1. CrSI [Pmmn]: Boltzmann equation in r²SCAN+rVV10 (remark: without scattering by spins) maximum-to-minimum directional phonon thermal conductivity ratio at room temperature from vdW-corrected r²SCAN 15.3, r2SCAN BTE phonon thermal conductivity κph in the direction of poorest heat conduction at room temperature 0.98 W m-1 K-1, BTE-calculated mean phonon thermal conductivity κph at room temperature using the r²SCAN functional 9.00 W m-1 K-1
2. GeSi3Te4 [R3m]: Boltzmann equation in r²SCAN+rVV10 (remark: without scattering by electrons) maximum-to-minimum directional phonon thermal conductivity ratio at room temperature from vdW-corrected r²SCAN 1.33, κ_lat along the lowest-conductivity axis (T = 300 K, r2SCAN+rVV10) 3.87 W m-1 K-1, BTE-calculated mean phonon thermal conductivity κph at room temperature using the r²SCAN functional 4.71 W m-1 K-1
3. ZnSb₂ [I4₁22]: Boltzmann equation in r²SCAN+rVV10 (remark: without scattering by electrons) maximum-to-minimum directional phonon thermal conductivity ratio at room temperature from vdW-corrected r²SCAN 1.38, κ_lat along the lowest-conductivity axis (T = 300 K, r2SCAN+rVV10) 1.96 W m-1 K-1, BTE-calculated mean phonon thermal conductivity κph at room temperature using the r²SCAN functional 2.21 W m-1 K-1